DFT results

1. Zr5TaGe4 in P4/m, neutral Zr-site vacancy (V_Zr) (6-fold site), 30-site supercell: mTASK N(E) within ~0.4 eV of EF 0.533 states/eV per atom
2. cubic Laves phase TaCo2, La dopant on a Ta site (La_Ta), 1 of 8 replaced: DFT-LDA N(E) within ~0.4 eV of EF 1.477 states/eV per atom, electron spin polarization in an energy window around EF -0.66 %, M_tot per cell 0.291 μ_B, largest on-site spin moment 0.021 μ_B
3. MgY2Sc in P4mm: HSE06 hybrid DFT N(E) within ~0.4 eV of EF 1.054 states/eV per atom
4. antiperovskite tetramanganese nitride in Pm-3m: AM05 N(E) within ~0.4 eV of EF 1.228 states/eV per atom, electron spin polarization in an energy window around EF 10.58 %, largest on-site spin moment 3.655 μ_B; vs experimental value: ordered moment 0.9 μB (perovskite type, for Mn, Mn(f) site, antiparallel to Mn(e))
5. γ-trititanium pentoxide: MVS (remark: doubtful: the average over energy may be far from the value at the Fermi level itself, and can even change the other way) N(E) within ~0.4 eV of EF 0.693 states/eV per atom
6. Ti3Pd5 in P4/mmm, Mn dopant on a Ti site (Mn_Ti) (next to 9 Pd and 5 Ti), 1 of 12 replaced: GGA-PBEsol N(E) within ~0.4 eV of EF 0.723 states/eV per atom, electron spin polarization in an energy window around EF -3.21 %, M_tot per cell 4.098 μ_B, largest on-site spin moment 3.751 μ_B
7. WTi2O6 in C222, Nb dopant on a W site (Nb_W), 1 of 4 replaced: r2SCAN meta-GGA N(E) within ~0.4 eV of EF 0.310 states/eV per atom, electron spin polarization in an energy window around EF 50.43 %, M_tot per cell 6.982 μ_B, largest on-site spin moment 0.572 μ_B
8. Cu3AsSSe3 in Cm, Bi dopant on an As site (Bi_As), 1 of 4 replaced: r²SCAN+SOC N(E) within ~0.4 eV of EF 0.399 states/eV per atom
9. Pd3S in Cmcm: HSE06 hybrid DFT N(E) within ~0.4 eV of EF 0.289 states/eV per atom
10. L12 FePd3 in Pm-3m, Pb dopant on a Pd site (Pb_Pd), 1 of 24 replaced: r2SCAN meta-GGA N(E) within ~0.4 eV of EF 0.744 states/eV per atom, electron spin polarization in an energy window around EF -54.80 %, largest on-site spin moment 3.638 μ_B
11. Hf2Zr2N3 in P-1, neutral N-site vacancy (V_N) (next to 3 Hf and 3 Zr), 28-site supercell: GGA-PBEsol N(E) within ~0.4 eV of EF 0.412 states/eV per atom
12. TiAl3-type Pd3In: r²SCAN+SOC N(E) within ~0.4 eV of EF 0.486 states/eV per atom
13. YScCSe in P63mc, neutral Se-site vacancy (V_Se), 32-site supercell: MS1 N(E) within ~0.4 eV of EF 0.221 states/eV per atom
14. TiRhP in P31m: OFR2 N(E) within ~0.4 eV of EF 0.647 states/eV per atom
15. Sr2P in Fd-3m: optB88-vdW N(E) within ~0.4 eV of EF 0.295 states/eV per atom
16. ordered Sn0.25Ge0.6875Si0.0625 in P3m1, neutral Sn-site vacancy (V_Sn) (site 4 of 4), 48-site supercell: HSE06 hybrid DFT (remark: doubtful: a label or description may not fit the structure that was computed) N(E) within ~0.4 eV of EF 0.124 states/eV per atom